Bi2MnSe2Te2 [R3m, no. 160], (0001) plane strained biaxially by +2%, remaining dimensions unchanged by PBE+D3(BJ) → maximum site-projected spin moment 4.241 μB, strain energy E_s 6.948 meV/atom, average in-plane stress (tensile positive) 1.976 GPa